DFT results

ordered Zr0.5Ti0.5Si2 (C2/m) / vdW-DF-cx / calculated band gap Eg: 0.00 eV
Si7C (C2/m), +1.5% biaxial strain in the (001) plane / r2SCAN / maximum distance from C to its first-shell neighbors: 2.144 Å / (001) out-of-plane strain: -0.672 %
Sr2HfRuO6 (P4/mbm), +2% biaxial strain in the (001) plane / PBE / electronic density of states near the Fermi level (within about 0.4 eV): 0.433 states/eV per atom
mercuric peroxide (Pa-3) / PBE / volumetric mass density: 8.737 g cm⁻³ / mean nearest-neighbour distance: 1.793 Å / unit cell dimension a: 5.613 Å / average first-shell bond length around the O site: 1.460 Å
La2AlFeO6 (P4/mmm) / PBE / formation enthalpy: -2.80 eV/atom
PtNi4 (C2/m), no spin / PBE (remark: doubtful: it includes the strain energy of another functional's geometry) / total energy relative to the FM-initialised calculation: 56.18 meV per Ni atom
HfTi5N6 (C2/m) / PBEsol / unit cell dimension a: 9.534 Å / unit-cell edge length b: 4.266 Å / c-axis lattice parameter: 6.036 Å / volumetric mass density: 7.154 g cm⁻³ / mean nearest-neighbour distance: 2.090 Å / β (conventional cell): 108.4 degrees
Ti4FeBSi (Cmc21) / PBE / max. atomic spin moment ms: 0.710 Bohr magnetons
calcium titanium trioxide (Amm2) / PBEsol / formation enthalpy: -3.19 eV/atom; vs observed: CaTiO3 (perovskite, Pnma): formation enthalpy = -1658.5 kJ/mol (298 K)
Sn3C3Si2 (P3m1) / LDA / electronic density of states near the Fermi level (within about 0.2 eV): 0.185 states/eV per atom
ordered InAs0.625Sb0.375 (Pm), +1.5% biaxial strain in the (100) plane / PBE / unit cell dimension a: 8.927 Å / unit-cell edge length b: 4.565 Å / c-axis lattice parameter: 12.88 Å / volumetric mass density: 5.245 g cm⁻³ / mean nearest-neighbour distance: 2.726 Å / shortest center-to-vertex distance in the In coordination polyhedron: 2.673 Å
GeSiCSn (P3m1) / r2SCAN / electronic density of states near the Fermi level (within about 0.2 eV): 0.171 states/eV per atom
PbCdS2O6 (Pm), +2% uniaxial strain along [001] / PBEsol / unit cell dimension a: 4.354 Å / unit-cell edge length b: 5.220 Å / c-axis lattice parameter: 6.334 Å / volumetric mass density: 5.872 g cm⁻³ / mean nearest-neighbour distance: 1.734 Å / shortest center-to-vertex distance in the Cd coordination polyhedron: 2.388 Å
YNb3C3 (P-6m2), -3% biaxial strain in the (0001) plane / PET-OMAD-S (machine-learned potential) (remark: doubtful: it relaxed to a cell whose proportions differ from the given one's by over 8%) / cell volume per atom: 15.6 A^3/atom
InGaAl2N4 (P-4m2) / PBE / volumetric mass density: 5.039 g cm⁻³ / mean nearest-neighbour distance: 1.956 Å / unit cell dimension a: 3.244 Å / c-axis lattice parameter: 9.221 Å / average nearest-neighbor distance at the 4-coordinate N site: 1.994 Å
Nb4C3N (Pmm2) / rev-vdW-DF2 / electronic density of states near the Fermi level (within about 0.4 eV): 0.654 states/eV per atom